At the r2SCAN+rVV10 level, Na(110) on ZrO2(001) (baddeleyite structure) shows an interfacial separation of 1.59 angstrom. At the r2SCAN with HSE06 band edges level, WRh3 on Ga2AsSb(110) (remark: this method failed its lab check) shows a Schottky barrier height for electrons of 0.36 eV and a Schottky barrier height for holes of 0.05 eV. At the r2SCAN with HSE06 band edges level, Pd2Ge on 3C-SiC(110) (remark: this method failed its lab check) shows a Schottky barrier height for electrons of 0.61 eV and a Schottky barrier height for holes of 1.61 eV. According to r2SCAN+rVV10, Pmn21 WTe2(001) on Pmc21 AlGaN2(010) [wurtzite (10-10)] (remark: this method failed a lab check: work of separation) has a work of interfacial separation of 0.44 J/m2. According to r2SCAN+rVV10, monolayer WSSe (Se side down) on Nb(100) has an ideal work of separation (unrelaxed) of 1.366 J/m2, an interfacial spacing of 2.384 angstrom, a contact work function of 3.634 eV and a vacuum-level shift ΔE_vac upon sheet adsorption of 1.052 eV. At the r2SCAN meta-GGA level, TiCu on CdS(0001) shows a specific interface energy γi of -1.27 J/m2. According to HSE06 with spin–orbit coupling, the InP0.5625Sb0.4375–InAs heterointerface on a (110) InAs substrate has a conduction band offset ΔEc (positive if lower in InP0.5625Sb0.4375) of -0.494 eV, a valence band offset ΔEv (positive if lower in InAs) of 0.253 eV, a calculated bandgap of InP0.5625Sb0.4375 of 0.540 eV and a calculated bandgap of InAs of 0.300 eV. According to r2SCAN meta-GGA, Ti on top of 3C-SiC(110) has a specific interface energy γi of 0.30 J/m2.